Crystal, Symmetry, Case, Method, Result
MgGaAsS, "R3m, No. 160", -, HSE06, calculated direct gap Eg^dir 2.02 eV; calculated electronic band gap Eg with SOC included 1.91 eV
TiSnO3, P6322, -, r2SCAN+rVV10, modulus of elasticity in shear 30 GPa; Young's modulus E 73 GPa
Zn3Re4Si5O6N10, "R3m, No. 160", no spin, r2SCAN, bulk modulus 281 GPa
CaBe2P2, "P-3m1, No. 164", -, r2SCAN+rVV10, net spin moment 0.0 μB per atom